First-principles data

Formula	Case	Theory	Remark	Carbon partial atomic charge (IAO scheme, ground state) [e]
nitrided SiO$_{2}$ on the (0001) and (000-1) faces of 4H-SiC	C atom (bonded to 3 Si at 1.83 to 1.85 Å and 1 Al at 1.91 Å; bonded to the added Al; 4.0 Å into the 4H-SiC from the interface at the Si face (0001) of 4H-SiC) at Al on Si's site with added H (charge 0; 1.5 Å into the 4H-SiC from the interface at the Si face (0001) of 4H-SiC) in a stack	HSE06	one small model of the interface	-1.15